Calculated properties

When gaseous MnCp(CO)(SMe2)⁺ (sextet, cation of: carbonyl(cyclopentadienyl)(dimethyl sulfide)manganese) is calculated with B2GP-PLYP-D3(BJ)//ωB97X-D3(BJ) (remark: a ground state's spin is unsure), the electronic energy of the quartet relative to the sextet is 0.23 eV.
We ran PBEsol on a triangular 6-atom Rh island on the (111) surface of Rh [Fm-3m] (unreconstructed, one layer high on the crystal's own sites, 6×6 cell, bounded by A steps (square microfacets)) and found that its lowering of its energy by relaxation is 0.40 eV, its mean bond length within the island is 2.580 Å and its mean height above the clean terrace is 2.06 Å.
We ran RPBE on r2SCAN geometries on the point defect Na_Ru in Ru1 Ti1 [Pm-3m] (Δμi ≤ 0 and vacancy E_f ≥ 0 as the only bounds on the rich limits, no limits from other compounds) (remark: not checked against measurements) and found that its solution energy (Ru-rich, Na from bulk Na) is 4.05 eV and its solution energy (Ti-rich, Na from bulk Na) is 2.57 eV.
When the homogeneous gas-phase silylation step SiF4 + SiHCl3 → SiCl3SiF3 + HF is calculated with CCSD(T)//ωB97X-D3(BJ) (remark: not checked against measurements), the reaction enthalpy at 298 K is 173.1 kJ/mol.
We ran HSE06 ΔSCF on r2SCAN geometries on an O atom (neighbours Ga at 1.83 Å (which has 4 O), In at 2.10 Å (5 O), In at 2.16 Å (5 O)) in a-In–Ga–Zn–O with cation ratio In:Ga:Zn = 1:2:1 (melt-quench model no. 7, without defects) (remark: not checked against measurements; a learned potential made the glass) and found that its core-level O 1s binding-energy shift (relative to its element's mean in the defect-free film) is -0.18 eV.
When the reaction Si2H6(g) → SiH3* + SiH3* (dissociative adsorption; SiH3 goes to the In atom and SiH3 to the P atom) at two bonded surface atoms (bare In and bare P) on clean (2×2)-reconstructed InP(111)A surface (1.80 nm² surface cell) is calculated with RPBE//r2SCAN+rVV10 (remark: r2SCAN+rVV10 missed its lab check on barriers), the activation barrier (from the adsorbed state) is 1.51 eV, the transition-state energy (relative to the separated reactants) is 1.74 eV, the reverse barrier is 1.46 eV and the overall barrier (largest rise from any state to a later one) is 1.74 eV.
We ran optB86b-vdW on r2SCAN geometries on Pd migration by the vacancy mechanism in TiSi2 [Cmcm] (on Si's site, paired with a vacancy of Si, axes a < c < b, rich limits set by the pure elements or spontaneous vacancies, ignoring other compounds) (remark: the same calculation in r2SCAN missed its lab check; diffusion in real samples may be far faster) and found that its activation energy of diffusion with equilibrium vacancies (Ti-rich) is 1.27 eV and its activation energy of diffusion with equilibrium vacancies (Si-rich) is 2.12 eV.
We ran rev-vdW-DF2 on an ordered monolayer of the sulfonic acid C4H10O3S (R-SO3H → RSO3* + ½ H2, R = butyl) on unmodified RuAl (110) surface (molecules packed at 3.19 per nm², 2 to a cell) (remark: this kind of calculation missed its lab check; r2SCAN+rVV10's magnetism here may be an artefact; such tilts were far too large) and found that its mean tilt of the tails from the surface normal is 84.5 degrees.
When the oxidation of the Si-Si bond in the SiF3-Si(GeH3)3 cluster (a model for SiGe) by the HO2⁻ anion in aqueous medium (multistep oxidation in 1 M etchant with 3 extra explicit solvent waters) is calculated with r2SCAN-D4/SMD//B3LYP-D4 (remark: this method missed its lab check; no saddle was found, so a constrained structure stands in for it), the Gibbs energy of the first transition state relative to the separated reactants (Si-O forms, 25 °C) is 27.1 kJ/mol.
We ran HSE06 on the point defect Ag_Ga in zinc-blende GaP [F-43m] (most stable geometry for each charge state) (remark: not checked against measurements) and found that its change in formation energy at a hydrostatic volume change of -1.5% (charge -1, Fermi level at the valence band top) is 37 meV, its change in formation energy at a hydrostatic volume change of +1.5% (charge -1, Fermi level at the valence band top) is -38 meV, its change in formation energy at -2% biaxial strain in the (001) plane in the most favourable orientation (charge -1, Fermi level at the valence band top) is -110 meV, its change in formation energy at +2% biaxial strain in the (001) plane in the most favourable orientation (charge -1, Fermi level at the valence band top) is -322 meV, its change in formation energy at -1% strain under uniaxial stress along [110] in the most favourable orientation (charge -1, Fermi level at the valence band top) is -101 meV and its change in formation energy at +1% strain under uniaxial stress along [110] in the most favourable orientation (charge -1, Fermi level at the valence band top) is -75 meV.
When the reaction chd* → cyclo[CH2CHCHCHCHCH]* + H* on Ru(0001) precovered with 11.8 H per nm² (1.02 nm² cell, chd: 1,3-cyclohexadiene) is calculated with harmonic transition-state theory on r2SCAN+rVV10//rev-vdW-DF2 (remark: the same calculation in rev-vdW-DF2 missed its lab check on clean surfaces' barriers; any barrier to entering the layer is left out; may be too fast, as any rise to the separated fragments isn't counted), the log10 of the reaction probability per collision from the gas (300 °C, if the layer doesn't block it) is 0.0.
We ran DD-PBE0 on HSE06 geometries on the point defect Os_Al in α-Al2O3 [R-3c] (charge +2, spin 3/2, about C3 symmetry, nucleus: Al with 6 O at 1.82 to 2.03 Å, 3.6 Å from the atom with the most spin, mean of 3 alike) (remark: the isotropic part lacks core polarization) and found that its isotropic ²⁷Al hyperfine coupling a is 1.98 MHz and its axial ²⁷Al hyperfine coupling b (A∥ = a + 2b) is 0.68 MHz.
When magnesium interstitial in amorphous TaN (relaxed from the largest voids, site-averaged) is calculated with r2SCAN (remark: not checked against measurements; a learned potential made the glass; an estimate, as the glass settled further at some sites), the solution energy (against bulk Mg) is 0.40 eV.
We ran rev-vdW-DF2 on Si2Cl6 adsorbed on Ni-terminated δ-Ni2Si(100) (axes b < a < c) precovered with 13.4 Si per nm² (surface cell area 1.05 nm²) (remark: this method missed its lab check on clean surfaces; it binds differently on the clean surface) and found that its change in adsorption energy from the clean surface (positive if weaker) is 0.50 eV.
We ran r2SCAN with half a core hole on an O atom (of a hydroxyl; neighbours In at 2.26 Å (which has 6 O), In at 2.32 Å (6 O); H at 0.973 Å; 0.97 Å from the defect) at interstitial H (charge +1; as a hydroxyl; nearest metals In at 2.5 Å, Ga at 2.6 Å, In at 2.6 Å, Ga at 2.8 Å and In at 2.8 Å) in amorphous In-Ga oxide (In:Ga = 2:1) (1 eV broadening, energy scale calibrated to ZnO's measured peak) (remark: not checked against measurements; a learned potential made the glass) and found that its peak cross-section of the O K-edge absorption (1st of 2 peaks) is 0.97 Mb and its peak cross-section of the O K-edge absorption (2nd of 2 peaks) is 1.20 Mb.
When the point defect Rh_Ca in Ca1 F2 [Fm-3m] is calculated with HSE06, the distance from the Rh atom to its nearest neighbour, F (charge -1) is 2.43 Å, the displacement of the Rh atom from the lattice site (charge -1) is 0.00 Å, the distance from the Rh atom to its nearest neighbour, F (charge -2) is 2.26 Å, the displacement of the Rh atom from the lattice site (charge -2) is 1.26 Å, the distance from the Rh atom to its nearest neighbour, F (charge -3) is 2.06 Å and the displacement of the Rh atom from the lattice site (charge -3) is 1.29 Å.